First-principles data

[HISS] GeTe (P4/m), (100) surface, 11.1 Å film: calculated bandgap energy = 0.8 eV; vs lab value: bulk GeTe (R3m): optical gap 0.5 eV
[LDA] (100)-oriented USiSe surface (I4/mmm, No. 139), 7.7 Å thick: net spin moment = 0.6 μ_B/atom
[r2SCAN] K2SiAs2 (Ibam), Sn substituting for Si, 1 in 10: substitution energy = 0.4 eV
[rev-vdW-DF2] Ba2GaTe4 (P21/m, No. 11), P dopant on a Te site (site 2 of 3), site fraction 1/16 (remark: doubtful: the k-mesh, or the interpolation on it, may be too coarse): density of states within about 0.4 eV of the Fermi energy = 0.386 states/eV per atom